With r²SCAN, we obtain for Al replacing Si at the (112)[1-10] STGB in C11b WSi2 (solute at the most compressed Si site of the GB, 1 atom per 0.82 nm²) (remark: not checked against measurements) a solute binding energy relative to a substitutional site in bulk WSi2, negative if bound of 0.06 eV.

With r²SCAN, we obtain for oxygen interstitial (O_i) in a-In-Ga-Zn-O with In:Ga:Zn = 4:2:3 (charge -2, as an oxide ion, with O bonded to Zn at 1.95 Å, In at 2.19 Å, In at 2.22 Å, In at 2.31 Å) (remark: a learned potential made the glass) a highest local vibrational mode frequency of the defect (harmonic, frozen host) of 539 cm^-1 and a net atomic charge of that O from Bader analysis of -1.29 e.